Computed values

[DFT (r2SCAN)] am-InGaZnO4, O atom (bonded to 1 In and 2 Zn at 1.88 to 2.07 Å), quenched sample no. 5, free of defects (remark: such values missed their lab check; a learned potential made the glass): quadrupole coupling C_Q of ¹⁷O = 2.75 MHz, field-gradient asymmetry η = 0.40
[HSE06 on r2SCAN geometries] amorphous oxide with a metal composition of In:Ga:Zn = 10:1:1, O atom (bonded to 3 In and 1 Ga; 2.83 Å from the defect) (the higher in coupling of 2 such) at an O vacancy holding one H (charge +1; as H on metal; the missing O was bonded to 4 In; nearest metals In at 2.0 Å, In at 2.3 Å, In at 2.6 Å, In at 2.7 Å and Ga at 3.4 Å) (remark: such values missed their lab check; a learned potential made the glass): quadrupole coupling C_Q of ¹⁷O = 3.01 MHz
[DFT (r2SCAN)] am-Ga2O3, O atom (bonded to 3 Ga; 3.70 Å from the defect) at an O vacancy (charge +2; the missing O was bonded to 3 Ga; nearest metals Ga at 2.0 Å, Ga at 2.1 Å, Ga at 2.7 Å, Ga at 3.0 Å and Ga at 3.0 Å) (remark: such values missed their lab check; a learned potential made the glass): quadrupole coupling C_Q of ¹⁷O = 5.53 MHz, field-gradient asymmetry η = 0.14
[r2SCAN with semicore states] amorphous In-Ga-Zn oxide (In:Ga:Zn = 4:1:1), O atom (bonded to 4 In at 2.11 to 2.40 Å), defect-free, quenched sample 3 (remark: such values missed their lab check; a learned potential made the glass): quadrupole coupling C_Q of ¹⁷O = 2.90 MHz
[LAK on r2SCAN geometries] amorphous oxide with a metal composition of In:Ga:Zn = 1:1:2, O atom (bonded to 1 In, 1 Ga and 1 Zn; 2.95 Å from the defect) at an O vacancy (charge +2; the missing O was bonded to 2 Ga and 1 Zn; nearest metals Ga at 1.7 Å, Zn at 1.9 Å, Ga at 1.9 Å, Zn at 3.3 Å and In at 3.3 Å) (remark: such values missed their lab check; a learned potential made the glass; the structure isn't a minimum in HSE06; includes a lasting rearrangement of the glass): quadrupole coupling C_Q of ¹⁷O = 5.00 MHz
[r2SCAN with semicore states] amorphous oxide with a metal composition of In:Ga:Zn = 3:1:2, O atom (bonded to 3 In and 1 Ga at 1.90 to 2.33 Å), quenched sample no. 5, free of defects (remark: such values missed their lab check; a learned potential made the glass): quadrupole coupling C_Q of ¹⁷O = -1.98 MHz
[LAK on r2SCAN geometries] amorphous In-Ga-O with In:Ga = 3:1, O atom (bonded to 3 In and 1 Ga; 3.95 Å from the defect) at interstitial H (charge -1; as H on metal; nearest metals In at 1.8 Å, In at 1.9 Å, Ga at 3.1 Å, In at 3.2 Å and In at 3.4 Å) (remark: such values missed their lab check; a learned potential made the glass; usually not the lowest form at this charge; includes a lasting rearrangement of the glass): quadrupole coupling C_Q of ¹⁷O = 2.46 MHz
[DFT (r2SCAN)] amorphous oxide with a metal composition of In:Ga:Zn = 2:1:2, O atom (bonded to 1 In, 1 Ga and 1 Zn; 2.64 Å from the defect) at an O vacancy holding one H (charge -1; as H on metal; the missing O was bonded to 2 Ga and 1 Zn; nearest metals Zn at 1.7 Å, Ga at 1.8 Å, Ga at 2.6 Å, Zn at 2.9 Å and In at 3.2 Å) (remark: such values missed their lab check; a learned potential made the glass; it may ionize in a larger cell; metals trap two of the electrons, and in HSE06 such forms are almost never as stable as charge +1; includes a lasting rearrangement of the glass): quadrupole coupling C_Q of ¹⁷O = 4.92 MHz, field-gradient asymmetry η = 0.48
[DFT (r2SCAN)] amorphous In-Zn-O with In:Zn = 1:5, O atom (bonded to 1 In and 3 Zn; 3.43 Å from the defect) at interstitial H (charge +1; as a hydroxyl; nearest metals Zn at 2.5 Å, Zn at 2.5 Å, Zn at 2.5 Å, Zn at 2.6 Å and Zn at 2.7 Å) (remark: such values missed their lab check; a learned potential made the glass; the sign means little, as η is near 1): quadrupole coupling C_Q of ¹⁷O = 0.95 MHz, field-gradient asymmetry η = 0.90
[r2SCAN with semicore states] amorphous Ga-Zn-O with Ga:Zn = 1:2, O atom (bonded to 1 Ga and 3 Zn at 1.92 to 2.04 Å), quenched sample no. 2, free of defects (remark: such values missed their lab check; a learned potential made the glass): quadrupole coupling C_Q of ¹⁷O = 2.08 MHz
[DFT (r2SCAN)] amorphous oxide with a metal composition of In:Ga:Zn = 1:3:6, O atom (bonded to 4 Zn at 1.94 to 1.99 Å), quenched sample no. 2, free of defects (remark: such values missed their lab check; a learned potential made the glass): quadrupole coupling C_Q of ¹⁷O = 1.37 MHz, field-gradient asymmetry η = 0.76
[LAK on r2SCAN geometries] amorphous In-Ga-Zn oxide (In:Ga:Zn = 1:3:2), O atom (bonded to 3 Zn; to 1 Ga and 3 Zn without the defect; 3.35 Å from the defect) at interstitial H (charge +1; as a hydroxyl; nearest metals Ga at 2.3 Å, Zn at 2.4 Å, Ga at 3.3 Å, Zn at 3.3 Å and Zn at 3.4 Å) (remark: such values missed their lab check; a learned potential made the glass): quadrupole coupling C_Q of ¹⁷O = 4.49 MHz
[HSE06 on r2SCAN geometries] amorphous oxide with a metal composition of In:Ga:Zn = 5:1:3, O atom (bonded to 1 In, 1 Ga and 1 Zn; 2.62 Å from the defect) at an O vacancy holding one H (charge -1; as H on metal; the missing O was bonded to 2 In, 1 Ga and 1 Zn; nearest metals Ga at 2.0 Å, In at 2.2 Å, In at 2.2 Å, Zn at 2.3 Å and In at 3.4 Å) (remark: such values missed their lab check; a learned potential made the glass; it may ionize in a larger cell; metals trap two of the electrons, and in HSE06 such forms are almost never as stable as charge +1): quadrupole coupling C_Q of ¹⁷O = 5.20 MHz
[LAK on r2SCAN geometries] amorphous Ga-Zn-O with Ga:Zn = 5:1, O atom (bonded to 3 Ga at 1.91 to 1.95 Å), quenched sample no. 1, free of defects (remark: such values missed their lab check; a learned potential made the glass; the sign means little, as η is near 1): quadrupole coupling C_Q of ¹⁷O = -3.41 MHz
[LAK on r2SCAN geometries] amorphous In-Zn oxide (In:Zn = 1:3), O atom (bonded to 1 In and 3 Zn; 3.94 Å from the defect) at an O vacancy holding two H (charge +2; as one H on metal and a hydroxyl; the missing O was bonded to 2 In and 2 Zn; nearest metals Zn at 1.8 Å, Zn at 2.3 Å, In at 2.5 Å, In at 2.6 Å and Zn at 2.8 Å) (remark: such values missed their lab check; a learned potential made the glass): quadrupole coupling C_Q of ¹⁷O = -1.78 MHz
[r2SCAN with semicore states] amorphous In-Zn-O with In:Zn = 1:1, O atom (bonded to 2 In and 2 Zn at 1.98 to 2.11 Å), quenched sample no. 2, free of defects (remark: such values missed their lab check; a learned potential made the glass): quadrupole coupling C_Q of ¹⁷O = 2.32 MHz
[LAK on r2SCAN geometries] amorphous In-Ga-O with In:Ga = 1:1, O atom (bonded to 1 In and 2 Ga; 3.58 Å from the defect) at an O vacancy holding one H (charge +1; as H on metal; the missing O was bonded to 2 In and 1 Ga; nearest metals Ga at 1.7 Å, In at 2.1 Å, In at 2.8 Å, Ga at 3.1 Å and Ga at 3.2 Å) (remark: such values missed their lab check; a learned potential made the glass): quadrupole coupling C_Q of ¹⁷O = 4.08 MHz
[LAK on r2SCAN geometries] amorphous oxide with a metal composition of In:Ga:Zn = 2:1:1, O atom (bonded to 1 In and 3 Zn; 3.90 Å from the defect) at interstitial H (charge -1; as a hydroxyl; nearest metals Ga at 2.3 Å, Ga at 2.4 Å, Zn at 2.6 Å, Zn at 2.6 Å and Zn at 2.6 Å) (remark: such values missed their lab check; a learned potential made the glass; it may ionize in a larger cell; metals trap two of the electrons, and in HSE06 such forms are almost never as stable as charge +1): quadrupole coupling C_Q of ¹⁷O = -2.21 MHz
[DFT (r2SCAN)] amorphous oxide with a metal composition of In:Ga:Zn = 2:2:1, O atom (of a hydroxyl; neighbours Ga at 1.88 Å (which has 4 O), Ga at 1.96 Å (4 O); H at 0.991 Å; 0.99 Å from the defect) at interstitial H (charge +1; as a hydroxyl; nearest metals Ga at 2.4 Å, Ga at 2.4 Å, In at 2.9 Å, In at 3.1 Å and Ga at 3.1 Å) (remark: such values missed their lab check; a learned potential made the glass): quadrupole coupling C_Q of ¹⁷O = 6.73 MHz, field-gradient asymmetry η = 0.69
[HSE06 on r2SCAN geometries] amorphous In-Ga-O with In:Ga = 2:1, O atom (bonded to 3 In and 1 Ga; 3.92 Å from the defect) at an O vacancy (charge +2; the missing O was bonded to 3 In and 1 Ga; nearest metals In at 2.1 Å, Ga at 2.1 Å, In at 2.4 Å, In at 2.7 Å and Ga at 3.1 Å) (remark: such values missed their lab check; a learned potential made the glass): quadrupole coupling C_Q of ¹⁷O = -1.35 MHz
[HSE06 on r2SCAN geometries] amorphous oxide with a metal composition of In:Ga:Zn = 5:1:6, O atom (bonded to 1 Ga and 2 Zn; to 1 In, 1 Ga and 2 Zn without the defect; 2.92 Å from the defect) at an O vacancy (charge +2; the missing O was bonded to 1 In, 1 Ga and 1 Zn; nearest metals Zn at 2.4 Å, Ga at 2.7 Å, In at 2.8 Å, Zn at 3.2 Å and Zn at 3.3 Å) (remark: such values missed their lab check; a learned potential made the glass): quadrupole coupling C_Q of ¹⁷O = 4.15 MHz
[HSE06 on r2SCAN geometries] amorphous oxide with a metal composition of In:Ga:Zn = 4:2:3, O atom (bonded to 2 In and 1 Ga; 3.18 Å from the defect) at interstitial H (charge +1; as a hydroxyl; nearest metals In at 2.7 Å, Ga at 2.7 Å, In at 2.8 Å, In at 2.8 Å and Ga at 3.2 Å) (remark: such values missed their lab check; a learned potential made the glass; the sign means little, as η is near 1): quadrupole coupling C_Q of ¹⁷O = 3.35 MHz
[HSE06 on r2SCAN geometries] amorphous oxide with a metal composition of In:Ga:Zn = 2:1:3, O atom (bonded to 2 In and 1 Zn; to 2 In and 2 Zn without the defect; 3.88 Å from the defect) at interstitial H (charge -1; as a hydroxyl; nearest metals Ga at 2.4 Å, Zn at 2.5 Å, Zn at 2.5 Å, In at 2.5 Å and Zn at 2.6 Å) (remark: such values missed their lab check; a learned potential made the glass; it may ionize in a larger cell; metals trap two of the electrons, and in HSE06 such forms are almost never as stable as charge +1; includes a lasting rearrangement of the glass; the sign means little, as η is near 1): quadrupole coupling C_Q of ¹⁷O = -3.60 MHz
[LAK on r2SCAN geometries] amorphous oxide with a metal composition of In:Ga:Zn = 1:4:1, O atom (bonded to 1 In and 2 Ga; 3.22 Å from the defect) at interstitial H (charge -1; as H on metal; nearest metals Ga at 1.6 Å, Ga at 2.9 Å, Ga at 3.1 Å, In at 3.2 Å and In at 3.2 Å) (remark: such values missed their lab check; a learned potential made the glass; usually not the lowest form at this charge; includes a lasting rearrangement of the glass): quadrupole coupling C_Q of ¹⁷O = 5.28 MHz